With r²SCAN, we obtain for hexagonal Y<sub>3</sub>CuSnS<sub>7</sub> (P6<sub>3</sub>) (+3% biaxial strain in the (0001) plane, other dimensions held) an average distance from each atom to its closest neighbor of 2.435 angstrom, a distance from copper to the closest atom in its first coordination shell of 2.231 angstrom and a distance from copper to the furthest atom in its first coordination sphere of 2.231 angstrom.